DFT results

CdHg4Se3Te2 (Imm2), +1.6% biaxial strain in the (001) plane by PET-OMat-S (machine-learned potential) → ΔE vs. the undeformed cell 1.860 meV per atom, mean biaxial stress (tension positive) 0.558 GPa
PdZnIn4 intermetallic (P4/mmm, tetragonal) by r2SCAN → formation energy -0.26 eV atom⁻¹
YHfTiIr2 intermetallic (F222, orthorhombic) by WC → density of states within about 0.4 eV of the Fermi energy 0.852 states/eV per atom
magnesium copper aluminum silicide Mg3CuAl3Si2 (P-62m, hexagonal) by PET-OMat-S (machine-learned potential) → frequency of the lowest Γ-point optical mode (negative values denote imaginary frequencies) 157.2 cm-1
HfPt2S6 (C2/m) by optB88-vdW (remark: doubtful) → average electron effective mass 0.81 m_0
SrCaNBr (P-3m1, trigonal) by r2SCAN (remark: doubtful) → hole effective mass (harmonic mean over directions) 4.571 m_0
ZnAl4Sb4S (R3m, rhombohedral), +2.25% shear strain between [0001] and [1-100] by PET-OMat-S (machine-learned potential) → ΔE vs. the undeformed cell 0.953 meV per atom, σ_shear 0.496 GPa
titanium indium carbide Ti2InC (P6_3/mmc, hexagonal) by HSE06 → density of states within about 0.2 eV of the Fermi energy 0.225 states/eV per atom